According to r2SCAN, B segregated to the coincidence interface between Rh(111) and TiN(001) (A = 1.00 nm² per solute, coincidence lattice of 16:11 surface meshes, azimuthal rotation 4.3°, TiN strained by 2.4% and -0.8%) (remark: not checked against measurements; an idealized interface, with no sites tried inside the TiN; the host has moments that may be an artifact) has an EFS^seg, bulk Rh interstitial site to Rh fracture surface (negative if bound) of -0.35 eV.

According to HSE06, a Ga-for-Si substitution complexed with H at an interstitial site (Ga_Si–H_i) in α-quartz SiO2 (charge +1, spin 1/2, about C1 symmetry, nucleus: O with 1 Si at 1.60 Å and 1 Ga at 1.74 Å, 3.01 Å from the atom with the most spin) (remark: HSE06, which gave the structure, may spread the hole too far) has an a_iso(¹⁷O) of -0.37 MHz, an anisotropic ¹⁷O hyperfine coupling constant b (A∥ = a + 2b) of -8.63 MHz, a ¹⁷O quadrupole coupling constant of -5.66 MHz, an asymmetry parameter of the electric-field-gradient (EFG) tensor of 0.52, a net unpaired spin inside the atomic Voronoi polyhedron of 0.048 electrons and a site-projected net spin of s character (PAW sphere) of 0.001 electrons.

At the TASK level, interstitial H near the interface of Al2O3 on As-terminated In0.5Ga0.5As(001) (1.2 Å inside In0.5Ga0.5As from interface 2 between its bottom As-terminated (001) surface and Al2O3, bound to 1 As in the +1 charge state and 1 As in the -1 state) (remark: one site in one model; includes a wider rearrangement of the stack; the same calculation in HSE06 missed its lab check) shows an energy of the +1/-1 transition level relative to the valence-band edge of In0.5Ga0.5As of 0.47 eV.

According to r2SCAN+rVV10//rev-vdW-DF2, MoO(NH3)Cl4* → MoO(NH2)Cl4* + H* on the Mo/N-terminated β-Mo2N(001) surface (remark: this method puts whole depositions too far uphill; may include the slab's own magnetism) has a ΔE of reaction with adsorbates at infinite separation of -0.23 eV.

At the PBEsol level, O at the coincidence interface of Rh(111) with O-terminated α-quartz SiO2(0001) (A = 0.81 nm² per solute, coincidence lattice of 13:4 surface meshes, azimuthal rotation 13.9°, SiO2 strained by -1.5% and -1.5%) (remark: not checked against measurements; an idealized interface, with no sites tried inside the SiO2) shows a segregation energy from interstitial solution in bulk rhodium to the energetically most favourable site (negative if bound) of -2.29 eV.

At the a collision-limit estimate on CCSD(T)//PBE0-D3(BJ) level, the gas-phase reaction SbMe2(OH) → SbMe2 + OH (remark: not checked against measurements) shows a log10(k∞,max/s⁻¹) at 200 °C of -20.5, a log10(k∞,max/s⁻¹) at 300 °C of -13.9 and a log10(k∞,max/s⁻¹) at 400 °C of -9.2.

According to HSE06 on r2SCAN geometries, an O atom (bonded to 2 In, 1 Ga and 1 Zn at 2.03 to 2.18 Å) in a-In–Ga–Zn–O with cation ratio In:Ga:Zn = 2:1:2 (quenched structure 1, no defects) (remark: such values missed their lab check; a learned potential made the glass) has a ¹⁷O quadrupole coupling constant (C_Q) of -3.12 MHz.

According to rev-vdW-DF2 on r2SCAN+rVV10 geometries, the reaction Si-N + HF → Si-F + H-N of one molecule with one Si-N bond in Si3N4 in non-crystalline form (one bond selected for low ETS, r = 1.63 Å, CN(attacked Si) = 4 N, CN(leaving N) = 2 Si, θ(Si–N–Si) = 113°) (remark: the same calculation in r2SCAN+rVV10 missed its lab check on reaction energies; a learned potential made the glass; the molecule splits at another bond first; the attacked bond doesn't fully break) has a reaction energy relative to the gas-phase molecule and the pristine glass (negative = exothermic) of -0.91 eV.

According to ωB97M-V//ωB97X-D3(BJ), F⁺ elimination from SnFCl⁺ in vacuum to yield SnCl (remark: not checked against measurements) has a dissociation energy D_0 of 12.08 eV.

According to r2SCAN+rVV10, hydroxylated monoclinic HfO2 (-111) slab, 2.3 terminal OH and 2.3 bridging OH per nm², 1.5 OH per nm² replaced by F (1.31 nm^2 surface supercell) has a mean net atomic charge (Bader) before modification, surface Hf that gains 1 added F neighbors of 2.72 e, a mean Bader charge of surface Hf bonded to 1 added F, after modification of 2.75 e, an initial mean bond distance to back-bonded O neighbours, intact bonds, for surface Hf that takes up 1 added F of 2.174 Å and a mean Hf–O back-bond length after modification, intact back bonds of surface Hf bonded to 1 added F of 2.172 Å.

According to transition-state theory on rev-vdW-DF2//r2SCAN+rVV10, MoCl5 adsorbed on a full inhibitor layer of butanoic acid (bound by nPrCOOH → C4H7O* + O* + ½ H2; 4.0 per nm²), less one molecule per cell, on bare W(110) (1.48 nm² cell, gas at 10 Pa) (remark: not checked against measurements; with estimated vibrations) has a log10(θ) at adsorption-desorption equilibrium for the intact molecule, 400 °C, reactions ignored of 0.0.

According to r2SCAN+rVV10, the reaction Ni(CF3COO)* + Cl* → Ni vacancy + NiCl(CF3COO)(g) at a top Ni atom (originally bonded to 5 Cl) on NiCl2(10-14) (1.44 nm² cell) (remark: not checked against measurements) has a desorption energy (E_des) of the etch product of 3.42 eV.

At the CCSD(T)//ωB97X-D3(BJ) level, the homogeneous gas reaction WO2Cl2 + H2 → WH(O)(OH)Cl2 (addition route) (remark: not checked against measurements; its basis overbinds saddles with such heavy atoms, so the barrier is probably too low) shows an enthalpy of activation at 298 K (singlet pathway, from separated reactants) of 156.7 kJ/mol.

According to transition-state theory with Eckart tunneling on CCSD(T)//ωB97X-D3(BJ), the gas-phase reaction RuOF4 + N2H4 → RuO(NH2NH)F3 + HF (remark: the same calculation in ωB97M-V missed its lab check on rates; in ωB97M-V at 300 °C it's limited by collisions, so only an upper bound; overstated, as the saddle lies below the reactants; its basis overbinds saddles with such heavy atoms, so the barrier is probably too low) has a log10 k_HPL at 100 °C (k in cm³/molecule/s) of -9.4, a log10 k_HPL at 200 °C (k in cm³/molecule/s) of -9.3, a log10 k_HPL at 300 °C (k in cm³/molecule/s) of -9.3 and a log10 k_HPL at 400 °C (k in cm³/molecule/s) of -9.3.

According to r2SCAN-D4//PBE0-D3(BJ), the gas-phase reaction PH2(OMe) → PH + MeOH (remark: not checked against measurements; the products need a change of spin) has a single-step enthalpy barrier at 298 K of 254.7 kJ/mol.

According to HISS + one-dimensional multiphonon theory with HSE06 coupling, a Zr vacancy defect (VZr) in ordered Hf0.5Zr0.5O2 (#7) (total magnetic moment 1 μB for q = -1 and 0 μB for q = -2) (remark: the host also self-traps holes; from an extrapolated curve; near or past the s-wave limit, so it only shows fast capture; such values missed their lab check badly, and real capture can be far faster) has a direct MPE hole capture cross section at 300 K (initial charge -2) of 2.8e-14 cm².

At the RPBE level, an Al self-interstitial (Al_i) in CaAl2 (#227) (remark: the same calculation in r2SCAN missed its lab check on diffusion in compounds) shows a migration barrier Em of 0.09 eV, a diffusion activation energy Q, E_f + Em, stoichiometric composition at 300 °C of 2.85 eV and a migration barrier relative to the lowest metastable state along the path of 0.02 eV.

According to B2GP-PLYP-D3(BJ)//ωB97X-D3(BJ), the GaCl(NC4H8) + Cl⁻ channel of DEA to gaseous GaCl2(NC4H8) (ligand: pyrrolidino) (remark: not checked against measurements) has a thermodynamic threshold (T = 0 K) of 0.83 eV.

At the r2SCAN-D4/SMD//B3LYP-D4 level, neutral aqueous hydrolysis of Si(OH)3–NHBH2 (a cluster mimicking SiBN) at the Si–N bond (associative route in pure H₂O, 3 explicit waters in addition to the reactants) (remark: this method missed its lab check) shows a Gibbs free energy of association of the separated reactants into the reactant complex at 25 °C of 7.7 kJ/mol, a ΔG(INT) vs. separated reactants (adduct, 25 °C) of 80.0 kJ/mol, a Gibbs free energy ΔG at 25 °C of the second transition state, in which the Si–N bond breaks and H is transferred, referenced to infinitely separated reactants of 95.2 kJ/mol and a ΔG of the product complex vs. separated reactants (25 °C) of -35.3 kJ/mol.

At the RPBE level, the Σ3 (11 11 -1)/(115)[1-10] asymmetric tilt grain boundary in fcc Rh (remark: not checked against measurements; the cut leaves faces that lie above the crystal's plain ones) shows an ideal work of separation of 3.74 J m-2.

According to binary-encounter-Bethe (BEB) theory on Hartree-Fock orbitals with an ωB97M-V threshold, gaseous Ru(OMe)3 (name: trimethoxoruthenium) (remark: not checked against measurements; its ionization threshold is unsure; Hartree-Fock's electronic state may differ from DFT's) has an electron-impact ionization rate constant (Maxwellian EEDF, Te = 2 eV) of 3e-16 m³/s, an electron-impact ionization rate constant (Maxwellian EEDF, Te = 3 eV) of 2.5e-15 m³/s, an electron-impact ionization rate constant (Maxwellian EEDF, Te = 5 eV) of 1.8e-14 m³/s and an electron-impact ionization rate constant (Maxwellian EEDF, Te = 10 eV) of 1e-13 m³/s.

According to PBE0-D3(BJ)/SMD//B3LYP-D4 with no outer waters and a literature proton hydration energy, the aqueous equilibrium [Ni(HSO4)(H2O)5]⁺ ⇌ [Ni(SO4)(H2O)5] + H⁺ (ligand, in any protonation state: sulfate) (remark: the same calculation in ωB97M-V/SMD missed its lab check; the method's mean absolute error on like measurements is 4.1 log units) has a dissociation constant (pKa, 25 °C) of -1.3.

According to HSE06 on r2SCAN geometries, an O atom (bonded to 3 Ga; 3.00 Å from the defect) at interstitial H (charge -1; as a hydroxyl; nearest metals Ga at 2.4 Å, Ga at 2.7 Å, In at 2.7 Å, Ga at 2.9 Å and Ga at 3.6 Å) in amorphous In-Ga oxide (In:Ga = 1:5) (remark: such values missed their lab check; a learned potential made the glass; metals trap two of the electrons, and in HSE06 such forms are almost never as stable as charge +1; includes a lasting rearrangement of the glass) has a ¹⁷O quadrupole coupling constant (C_Q) of 5.60 MHz.

According to PBEsol + a Boltzmann size-effect model, cubic Laves phase Cr2Ti (orientation-averaged, single crystal, diffuse surface scattering (p = 0)) (remark: not checked against measurements; its bulk resistivity comes from a calculation that missed its lab check) has an electrical resistivity at T = 295 K for a square cross-section interconnect line with 5 nm width of 38.8 μΩ·cm, an electrical resistivity at T = 295 K for a square cross-section interconnect line with 10 nm width of 26.6 μΩ·cm, an electrical resistivity at T = 295 K for a square cross-section interconnect line with 20 nm width of 20.4 μΩ·cm and an electrical resistivity at T = 295 K for a square cross-section interconnect line with 50 nm width of 16.8 μΩ·cm.